SiFI* ⟶ SiI* + F* dissociation on the mixed Ru/Si-terminated (110) facet of RuSi (CsCl type) | harmonic transition-state theory on optB88-vdW//rev-vdW-DF2 (remark: the same calculation in rev-vdW-DF2 missed its lab check on barriers) | log10 k_fwd (s⁻¹) at 200 °C 5.5 | log10 k_fwd (s⁻¹) at 300 °C 6.7 | log10 k_fwd (s⁻¹) at 400 °C 7.6 | log10 of the backward rate constant in site⁻¹ s⁻¹ at 300 °C and unit coverages 11.5
osbornite (titanium nitride), vacancy-mediated indium diffusion on the titanium sublattice, path: the lowest for long-range travel | PBEsol (remark: a rival form or path lies close; not checked against measurements) | migration energy Em at ΔV/V0 = -1.5% (hydrostatic) 4.143 eV | migration energy Em at ΔV/V0 = +1.5% (hydrostatic) 3.778 eV | lowest migration barrier over all orientations under -2% biaxial strain in the (001) plane 4.155 eV | lowest migration barrier over all orientations under +2% biaxial strain in the (001) plane 3.394 eV | lowest migration barrier over all orientations with uniaxial stress along [100] giving -1% strain 3.948 eV | lowest migration barrier over all orientations with uniaxial stress along [100] giving +1% strain 3.836 eV
gaseous NbO(OMe), name: methoxooxoniobium | binary-encounter-Bethe (BEB) theory on Hartree-Fock orbitals with an ωB97M-V threshold (remark: not checked against measurements; Hartree-Fock's electronic state may differ from DFT's) | kiz (Maxwellian, Te = 2 eV) 6.1e-16 m³/s | kiz (Maxwellian, Te = 3 eV) 3.3e-15 m³/s | kiz (Maxwellian, Te = 5 eV) 1.6e-14 m³/s | kiz (Maxwellian, Te = 10 eV) 7.5e-14 m³/s
gas-phase reaction Al(NH2)2(NMe2) → Al(NH2)(NMe2) + NH2 | a collision-limit estimate on CCSD(T)//PBE0-D3(BJ) (remark: not checked against measurements) | upper limit of log10 k∞ (k∞ in s⁻¹) at 200 °C -30.7 | upper limit of log10 k∞ (k∞ in s⁻¹) at 300 °C -22.2 | upper limit of log10 k∞ (k∞ in s⁻¹) at 400 °C -16.2
O in the asymmetric 52.2° Σ75 GB with boundary planes (3 -4 0) and (2 -11 10) in CsCl-structure NiAl, energetically lowest configuration sampled, 3.25 solute atoms per square nanometre | PBEsol (remark: not checked against measurements; a lower structure may exist; may depend on the cell's size) | segregation energy averaged over the solute atoms (from the most favourable site in bulk NiAl, negative for binding) -2.48 eV
isolated slab with 4 metal-atom layers built from bulk ferroelectric Pca21 HfO2 in the (101) orientation, c-axis polarization, per 36 Å² cell: 1 extra OH⁻ on the positive side, 1 extra H⁺ on the negative side | LDA on r²SCAN+rVV10 geometries (remark: not checked against measurements; sensitive to the arrangement of H) | E_vac at the face with positive polarisation charge referenced to E_vac at the face with negative polarisation charge -0.15 eV
reaction Ru(chd)(CO)2* → Ru(CO)2* + chd* on Ru(10-11), chd: 1,3-cyclohexadiene | harmonic transition-state theory on r²SCAN+rVV10//rev-vdW-DF2 (remark: the same calculation in rev-vdW-DF2 missed its lab check on barriers; only an estimate, as no saddle converged) | log10 k_fwd (s⁻¹) at 200 °C 6.3 | log10 k_fwd (s⁻¹) at 300 °C 7.6 | log10 k_fwd (s⁻¹) at 400 °C 8.6 | log10 of the backward rate constant in site⁻¹ s⁻¹ at 300 °C and unit coverages 1.1
gaseous FeH(CO)4, name: tetracarbonylhydridoiron | binary-encounter-Bethe (BEB) theory on Hartree-Fock orbitals with an ωB97M-V threshold (remark: not checked against measurements; its ionization threshold is unsure; Hartree-Fock's electronic state may differ from DFT's) | total electron-impact ionization cross section Q_ion(10 eV) 0.0912 Å² | total electron-impact ionization cross section Q_ion(12 eV) 0.296 Å² | total electron-impact ionization cross section Q_ion(15 eV) 0.832 Å² | total electron-impact ionization cross section Q_ion(20 eV) 2.29 Å² | total electron-impact ionization cross section Q_ion(30 eV) 6.32 Å² | total electron-impact ionization cross section Q_ion(50 eV) 10.6 Å²
Si-O bond breaking by H2O, with assistance from H2SO4, in the water-solvated Si(OH)3-OSiH3 cluster model of SiO2, 3 extra explicit H2O, [preassociated etchant] = 1 M, associative mechanism | r²SCAN-D4/SMD//B3LYP-D4 (remark: this method missed its lab check) | ΔGRC relative to isolated reactants (T = 25 °C) 10.9 kJ mol⁻¹ | Gibbs free energy of the first transition state (Si-O bond formation and H transfer) relative to the separated reactants at 25 °C 62.0 kJ mol⁻¹ | ΔG of the first intermediate (adduct) vs. separated reactants at 25 °C 59.6 kJ mol⁻¹ | Gibbs free energy change from the separated reactants to the second intermediate, an adduct, at 25 °C 68.5 kJ mol⁻¹ | Gibbs free energy change from the separated reactants to the product complex at 25 °C 28.3 kJ mol⁻¹
the second transition state in the aqueous cleavage of the Si-O bond of Si(CH3)(OH)2-OSiH3 (a cluster model of a low-k organosilicate) by HF with H3O⁺, 3 further explicit waters, etchant at 1 mol/L, its parts already together, associative path; at this point: H transfer | B3LYP-D4/C-PCM | r(Si–O_leaving) 1.852 angstrom | magnitude of the imaginary vibrational frequency 556 cm⁻¹
isolated Ru adatom on 2 ML of pseudomorphic W on Ta(110) | transition-state theory on RPBE with r²SCAN+rVV10's prefactor (remark: not checked against measurements; the added element's arrangement is assumed) | k_hop per path along the easiest direction (T = 25 °C) 0.073 s⁻¹ | k_hop per path along the easiest direction (T = 100 °C) 35 s⁻¹ | k_hop per path along the easiest direction (T = 250 °C) 39000 s⁻¹ | k_hop per path along the easiest direction (T = 400 °C) 1.9e+06 s⁻¹
a-In–Ga–Zn–O with cation ratio In:Ga:Zn = 1:3:2, Zn atom (bonded to 4 O; 3.11 Å from the defect) at an O vacancy holding one H (charge -1; as H on metal; the missing O was bonded to 2 Ga and 1 Zn; nearest metals Zn at 1.2 Å, Ga at 1.8 Å, Ga at 2.2 Å, Zn at 3.1 Å and Zn at 3.6 Å) | r2SCAN (remark: not checked against measurements; a learned potential made the glass; metals trap two of the electrons, and in HSE06 such forms are almost never as stable as charge +1; includes a lasting rearrangement of the glass; without the cell's charged background, about 0.2 eV higher per unit of positive charge; with the core hole its sign may differ) | Zn 1s binding energy shift without final-state effects, relative to the Zn average in the defect-free film -0.10 eV | initial-state Zn 1s core-level binding energy shift relative to the same atom in the defect-free structure -0.18 eV
P-doped SiGe (F-43m, 2.2×10²⁰ cm⁻³, 0.926% of Ge sites substituted), ordered alloy, neutral dopants in a periodic supercell, undoped r2SCAN lattice parameters, without SOC | TASK on r²SCAN geometries (remark: not checked against measurements) | Ω_cell × rms electron–dopant matrix element Mkk′ for k and k′ 0.38 Å⁻¹ apart at 0.00 eV from the band edge 74 eV Å³
sinoite (disilicon dinitride oxide), substitutional antimony impurity at the silicon site | HSE06 (remark: a charge may not be stable; the host's gap may be too narrow; this method missed its lab check) | (0/+) donor level above the valence band 3.19 eV | (0/+) donor level below the conduction band 3.41 eV | (−/0) acceptor level above the valence band 3.27 eV | (−/0) acceptor level below the conduction band 3.33 eV
CsCl-type ruthenium aluminide, substitutional platinum impurity at the aluminum site | r2SCAN (remark: not checked against measurements) | principal value of the isotropic elastic dipole tensor, P (positive = expansive) 4.8 eV
amorphous In-Ga-O with In:Ga = 1:5, O atom (bonded to 3 Ga; 2.18 Å from the defect) at an O vacancy holding two H (charge 0; as two H on metals; the missing O was bonded to 3 Ga; nearest metals Ga at 2.0 Å, Ga at 2.0 Å, Ga at 2.5 Å, Ga at 3.2 Å and Ga at 3.6 Å) | r2SCAN (remark: such values missed their lab check; a learned potential made the glass) | ¹⁷O QCC (C_Q) 7.64 MHz | asymmetry parameter η of the electric field gradient tensor 0.19
polar orthorhombic (Pca21) ZrO2 with Ge on 6.25% of the cation sites and uncompensated vacancies on 3.12% of the O sites, stress-free, one quasi-random Zr30Ge2O62 cell | PBEsol (remark: not checked against measurements) | mean static dielectric constant at fixed strain 30.9 | mean electronic dielectric constant 5.59 | static dielectric constant along the long a axis at fixed strain 32.3 | strain-clamped static dielectric constant εbb 29.3 | static relative permittivity εr along the polar c-axis at constant strain 30.9
amorphous In-Ga-O with In:Ga = 1:1, In atom (bonded to 5 O at 2.02 to 2.25 Å), quenched sample no. 2, free of defects | r²SCAN with semicore states (remark: such values missed their lab check, which had only other elements; a learned potential made the glass; the sign means little, as η is near 1) | ¹¹⁵In quadrupolar coupling constant C_Q 364 MHz
β-Si3N4(0001) with 6.0 NH2 and 6.0 NH per nm², surface N atom (bonded to 2 H and Si, and to Hf of the adsorbate; 0.1 Å above the adsorbate-free surface's top heavy atom) beside the adsorbed product of the step N-Hf(NMe2)3* + NH3 → N-Hf(NH2)(NMe2)2* + HNMe2 (earlier: Hf(NMe2)4 binds at N-H and loses NMe2 as HNMe2), coverage 0.67 per nm² | r²SCAN on r²SCAN+rVV10 geometries (remark: the product may have lower forms) | ground-state QTAIM charge of N -1.61 e | net Bader charge of the core-ionized nitrogen atom, core-hole charge included -1.44 e
elementary step H* + Ti(CH3CH(CH2)CH3)Cl3* → CH3CH(CH3)CH3* + TiCl3* on Al3Ti(110) (Al termination) | rev-vdW-DF2 (remark: this method missed its lab check) | ΔE‡ from the separately adsorbed reactants 0.81 eV
non-crystalline Nb2O5, reaction Nb-O + H2O → Nb-OH + H-O of one molecule with one Nb-O bond, 3-bond average, typical sites | r²SCAN+rVV10 (remark: this method missed its lab check on reaction energies; a learned potential made the glass; the search is unsure in glasses with a metal; at some sites the attacked bond doesn't fully break) | reaction energy ΔE referenced to the isolated molecule and the bare glass, negative if favorable -0.27 eV
B-Ta2O5 (space group C2/c), Re on Ta's site, with the pure elements as reservoirs | rev-vdW-DF2 with HSE06 band edges (remark: not checked against measurements) | ΔHf (EF = E_VBM + Eg/2) 4.61 eV | ground-state defect charge for EF − EV = Eg/2 2 e
gaseous ZrCpBr2, name: dibromo(cyclopentadienyl)zirconium | ωB97M-V//ωB97X-D3(BJ) | Zr 4d AO contribution to the ionized MO (vertical ionization) 77 % | Zr 5s AO contribution to the ionized MO (vertical ionization) 14 % | C 2p AO contribution to the ionized MO (vertical ionization) 4 % | r_rms (ionized orbital, vertical ionization) 1.6 angstrom
Ti-doped stepped Mo(321) (one dopant atom on the Mo site 4.0 Å below the surface) | r²SCAN+rVV10 on rescaled rev-vdW-DF2 geometries (remark: the same calculation in rev-vdW-DF2 missed its lab check on pure metals) | substitution energy of Ti for Mo relative to bulk Ti and bulk Mo -0.87 eV